pseudomorphic AlAs layer on a GaAs(001) substrate, mean line of the regular Ga atoms inside the GaAs in a stack; PBEsol ΔSCF on HSE06 geometries (remark: one small model of the interface); difference of the Ga 2p binding energy from that of gaseous GaCl3 (the solid's counted from the valence band maximum of GaAs, and the gas's from the vacuum level) -9.13 eV